First-principles data

GGA-PBEsol predicts that Sb substituting for Ge in Zr2TiGeO8 (I-4) (1 in 4) has a calculated widest gap near the Fermi level of 2.359 eV and a calculated gap between filled and empty levels of 0.092 eV.